{"compound": "hafnium silicate", "space_group": "No. 141", "system": "silicon-site vacancy, lowest-energy structure taken separately for each charge", "method": "HSE06", "remark": "a doubtful state; an unsure charge correction; not checked against measurements", "relaxation volume (charge -4, Fermi level at the valence band top) [Å³]": 7.2, "relaxation volume (charge -4, Fermi level at the conduction band bottom) [Å³]": -8.6}
{"compound": "alpha-Al2O3", "space_group": "R-3c", "system": "vacancy of Al next to a vacancy of O, in its lowest form at each charge", "method": "DD-r2SCAN", "remark": "not checked against measurements", "relaxation volume (charge 0) [Å³]": 3.8}
{"compound": "zinc-blende AlAs", "space_group": "F-43m", "system": "As on Al's site, in its lowest form at each charge", "method": "DD-r2SCAN", "remark": "not checked against measurements", "relaxation volume (charge +2, Fermi level at the valence band top) [Å³]": 2.2, "relaxation volume (charge +2, Fermi level at the conduction band bottom) [Å³]": -3.6, "slope of the formation energy with tensile biaxial strain in the (001) plane (charge +2, Fermi level at the valence band top) [meV/%]": -11, "slope of the formation energy with tensile strain under uniaxial stress along [110] (charge +2, Fermi level at the valence band top) [meV/%]": -6}
{"compound": "zinc-blende gallium phosphide", "system": "oxygen interstitial, minimum-energy geometry along the jump path", "method": "HSE06", "remark": "not checked against measurements", "relaxation volume (charge 0) [Å³]": 12.7}
{"compound": "diamond-cubic Ge", "space_group": "Fd-3m", "system": "interstitial Li, in the lowest form on its migration path", "method": "HSE06", "remark": "the same calculation in r2SCAN missed its lab check", "relaxation volume (charge +1, Fermi level at the valence band top) [Å³]": 8.4, "relaxation volume (charge +1, Fermi level at the conduction band bottom) [Å³]": 16.5}
{"compound": "bixbyite In2O3", "space_group": "Ia-3", "system": "N on O's site, in its lowest form at each charge", "method": "HSE06", "remark": "not checked against measurements", "relaxation volume (charge 0) [Å³]": 2.5}
{"compound": "rhodium aluminide", "space_group": "No. 221", "system": "off-center substitutional N at the Al site", "method": "r²SCAN", "relaxation volume (216-site supercell) [Å³]": 0.9, "distance from the defect atom to the nearest Al atom [Å]": 1.81, "displacement of the N defect atom from the center of its site [Å]": 1.44, "Bader charge of the N defect atom [e]": -1.38}
{"compound": "hafnium oxide", "space_group": "No. 29", "system": "manganese interstitial, minimum-energy geometry along the jump path", "method": "r²SCAN", "remark": "a rival form or path lies close; not checked against measurements", "relaxation volume (charge 0) [Å³]": 9.9}
{"compound": "3C-silver", "system": "sulfur substitutional", "method": "r²SCAN", "remark": "the same calculation in PBEsol missed its lab check", "relaxation volume [Å³]": 1.3, "slope of the formation energy with tensile biaxial strain in the (111) plane [meV/%]": -9, "slope of the formation energy with tensile strain under uniaxial stress along [100] [meV/%]": -1}
{"compound": "4H-silicon carbide", "system": "vacancy-selenium pair (V_Si–Se_Si), minimum-energy geometry along the jump path", "method": "PBEsol", "remark": "a rival form or path lies close; not checked against measurements", "relaxation volume (charge -2, Fermi level at the valence band top) [Å³]": -0.1, "relaxation volume (charge -2, Fermi level at the conduction band bottom) [Å³]": -0.5}
{"compound": "Ru2Al3", "space_group": "I4/mmm", "system": "interstitial C", "method": "r²SCAN", "relaxation volume (245-site supercell) [Å³]": 8.0, "distance from the defect atom to the nearest Al atom [Å]": 1.95, "Bader charge of the C defect atom [e]": -1.69}
{"compound": "cubic yttrium oxide", "space_group": "No. 206", "system": "copper at the yttrium position, lowest-energy structure taken separately for each charge", "method": "DD-r2SCAN", "remark": "not checked against measurements", "relaxation volume (charge -1, Fermi level at the valence band top) [Å³]": -3.5, "relaxation volume (charge -1, Fermi level at the conduction band bottom) [Å³]": -8.2}
{"compound": "silicon-I", "system": "carbon-aluminum pair (C_Si–Al_Si), lowest-energy structure taken separately for each charge", "method": "DD-r2SCAN", "relaxation volume (charge -1, Fermi level at the valence band top) [Å³]": -20.3, "relaxation volume (charge -1, Fermi level at the conduction band bottom) [Å³]": -17.6, "slope of the formation energy with tensile biaxial strain in the (001) plane (charge -1, Fermi level at the valence band top) [meV/%]": 159, "slope of the formation energy with tensile strain under uniaxial stress along [110] (charge -1, Fermi level at the valence band top, minimum over orientations) [meV/%]": 70, "slope of the formation energy with tensile strain under uniaxial stress along [110] (charge -1, Fermi level at the valence band top, maximum over orientations) [meV/%]": 78}
{"compound": "fcc aluminum", "system": "beryllium substitutional", "method": "r²SCAN", "remark": "the same calculation in PBEsol missed its lab check", "relaxation volume [Å³]": -6.6, "slope of the formation energy with tensile biaxial strain in the (111) plane [meV/%]": 45, "slope of the formation energy with tensile strain under uniaxial stress along [100] [meV/%]": 13}
{"compound": "CoSi", "space_group": "P213", "system": "Hf on Si's site", "method": "r²SCAN", "relaxation volume (216-site supercell) [Å³]": 11.1, "distance from the defect atom to the nearest Co atom [Å]": 2.46, "Bader charge of the Hf defect atom [e]": 1.51}
{"compound": "C16 copper dialuminide", "system": "titanium at the aluminum position", "method": "RPBE", "remark": "not checked against measurements", "relaxation volume [Å³]": -0.4, "slope of the formation energy with tensile biaxial strain in the (001) plane [meV/%]": 8, "slope of the formation energy with tensile strain under uniaxial stress along [100] [meV/%]": 2}
{"compound": "ruthenium", "space_group": "No. 194", "system": "boron interstitial", "method": "r²SCAN", "relaxation volume (216-site supercell) [Å³]": 9.0, "distance from the defect atom to the nearest Ru atom [Å]": 2.02, "Bader charge of the B defect atom [e]": -0.12}
{"compound": "L12 scandium trialuminide", "system": "gallium at the scandium position", "method": "r²SCAN", "remark": "not checked against measurements", "relaxation volume [Å³]": 1.2, "slope of the formation energy with tensile biaxial strain in the (001) plane [meV/%]": -11, "slope of the formation energy with tensile strain under uniaxial stress along [100] [meV/%]": -5}
{"compound": "rhombohedral lanthanum aluminate", "space_group": "No. 167", "system": "oxygen-site vacancy, lowest-energy structure taken separately for each charge", "method": "HSE06", "remark": "rough, as the host's stress is far from linear; not checked against measurements", "relaxation volume (charge +2, Fermi level at the valence band top) [Å³]": 0.4, "relaxation volume (charge +2, Fermi level at the conduction band bottom) [Å³]": -2.6, "slope of the formation energy with tensile biaxial strain in the (001) plane (charge +2, Fermi level at the valence band top) [meV/%]": 8, "slope of the formation energy with tensile strain under uniaxial stress along [100] (charge +2, Fermi level at the valence band top, minimum over orientations) [meV/%]": -3, "slope of the formation energy with tensile strain under uniaxial stress along [100] (charge +2, Fermi level at the valence band top, maximum over orientations) [meV/%]": 4}
{"compound": "C-type scandium oxide", "system": "fluorine interstitial, minimum-energy geometry along the jump path", "method": "HSE06", "remark": "not checked against measurements", "relaxation volume (charge -1, Fermi level at the valence band top) [Å³]": 6.8, "relaxation volume (charge -1, Fermi level at the conduction band bottom) [Å³]": 5.5}
{"compound": "CuAu-I ordered InGaAs2", "space_group": "P-4m2", "system": "vacancy of In, an ordered alloy, in its lowest form at each charge", "method": "DD-r2SCAN", "remark": "not checked against measurements", "relaxation volume (charge -2, Fermi level at the valence band top) [Å³]": -25.6, "relaxation volume (charge -2, Fermi level at the conduction band bottom) [Å³]": -57.5, "slope of the formation energy with tensile biaxial strain in the (001) plane (charge -2, Fermi level at the valence band top) [meV/%]": 246, "slope of the formation energy with tensile strain under uniaxial stress along [100] of the tetragonal cell (charge -2, Fermi level at the valence band top, minimum over orientations) [meV/%]": 79, "slope of the formation energy with tensile strain under uniaxial stress along [100] of the tetragonal cell (charge -2, Fermi level at the valence band top, maximum over orientations) [meV/%]": 162}
{"compound": "C54 titanium disilicide", "space_group": "No. 70", "system": "titanium-site vacancy", "method": "RPBE", "remark": "not checked against measurements", "relaxation volume [Å³]": -3.7, "slope of the formation energy with tensile biaxial strain in the (001) plane [meV/%]": 66, "slope of the formation energy with tensile strain under uniaxial stress along [100] [meV/%]": 46}
{"compound": "β-gallium oxide", "space_group": "No. 12", "system": "manganese at the gallium position, lowest-energy structure taken separately for each charge", "method": "HSE06", "remark": "not checked against measurements", "relaxation volume (charge -1, Fermi level at the valence band top) [Å³]": 7.2, "relaxation volume (charge -1, Fermi level at the conduction band bottom) [Å³]": -0.2}
{"compound": "α-quartz silica", "space_group": "No. 154", "system": "gallium at the silicon position, lowest-energy structure taken separately for each charge", "method": "HSEsol", "remark": "not checked against measurements", "relaxation volume (charge 0) [Å³]": 9.0}
{"compound": "CaF2-type nickel disilicide", "system": "niobium at the nickel position", "method": "PBEsol", "remark": "not checked against measurements", "relaxation volume [Å³]": 13.2, "local moment on the solute [μB]": 0.0, "change in the total moment from the defect [μB]": 0.0, "slope of the formation energy with tensile biaxial strain in the (001) plane [meV/%]": -76, "slope of the formation energy with tensile strain under uniaxial stress along [100] [meV/%]": -22}
{"compound": "wurtzite aluminum nitride", "system": "germanium at the nitrogen position, lowest-energy structure taken separately for each charge", "method": "r²SCAN", "remark": "not checked against measurements", "relaxation volume (charge -1, Fermi level at the valence band top) [Å³]": 20.0, "relaxation volume (charge -1, Fermi level at the conduction band bottom) [Å³]": 13.3, "slope of the formation energy with tensile biaxial strain in the (001) plane (charge -1, Fermi level at the valence band top) [meV/%]": -519, "slope of the formation energy with tensile strain under uniaxial stress along [100] (charge -1, Fermi level at the valence band top) [meV/%]": -185}
{"compound": "rutile SnO2", "space_group": "P42/mnm", "system": "Si on Sn's site next to a vacancy of Sn, in the lowest form on its migration path", "method": "HSE06", "remark": "a rival form or path lies close; not checked against measurements", "relaxation volume (charge -4, Fermi level at the valence band top) [Å³]": -3.0, "relaxation volume (charge -4, Fermi level at the conduction band bottom) [Å³]": -38.2}
{"compound": "zinc-blende gallium arsenide", "space_group": "No. 216", "system": "chlorine at the arsenic position, lowest-energy structure taken separately for each charge", "method": "DD-r2SCAN", "relaxation volume (charge 0) [Å³]": 2.1, "slope of the formation energy with tensile biaxial strain in the (001) plane (charge 0, minimum over orientations) [meV/%]": -82, "slope of the formation energy with tensile biaxial strain in the (001) plane (charge 0, maximum over orientations) [meV/%]": 129, "slope of the formation energy with tensile strain under uniaxial stress along [110] (charge 0, minimum over orientations) [meV/%]": -40, "slope of the formation energy with tensile strain under uniaxial stress along [110] (charge 0, maximum over orientations) [meV/%]": 122}
{"compound": "IGZO", "space_group": "No. 10", "system": "gallium on the zinc site, cation-ordered supercell, global-minimum configuration found per charge state", "method": "r²SCAN", "remark": "not checked against measurements", "relaxation volume (charge +1, Fermi level at the valence band top) [Å³]": 0.6, "relaxation volume (charge +1, Fermi level at the conduction band bottom) [Å³]": 3.8, "slope of the formation energy with tensile biaxial strain in the (001) plane (charge +1, Fermi level at the valence band top) [meV/%]": 84, "slope of the formation energy with tensile strain under uniaxial stress along [100] (charge +1, Fermi level at the valence band top) [meV/%]": 23}
{"compound": "MnP-type nickel monosilicide", "space_group": "No. 62", "system": "antimony at the nickel position", "method": "RPBE", "remark": "not checked against measurements", "relaxation volume [Å³]": 19.2, "slope of the formation energy with tensile biaxial strain in the (001) plane [meV/%]": -271, "slope of the formation energy with tensile strain under uniaxial stress along [100] [meV/%]": -20}
{"compound": "m-zirconia", "system": "selenium at the oxygen position, lowest-energy structure taken separately for each charge", "method": "DD-r2SCAN", "remark": "not checked against measurements", "relaxation volume (charge 0) [Å³]": 3.9, "slope of the formation energy with tensile biaxial strain in the (001) plane (charge 0) [meV/%]": -349, "slope of the formation energy with tensile strain under uniaxial stress along [100] (charge 0) [meV/%]": -7}
{"compound": "C11b molybdenum disilicide", "system": "zirconium at the molybdenum position", "method": "RPBE", "remark": "not checked against measurements", "relaxation volume [Å³]": 8.5, "slope of the formation energy with tensile biaxial strain in the (001) plane [meV/%]": -109, "slope of the formation energy with tensile strain under uniaxial stress along [100] [meV/%]": -41}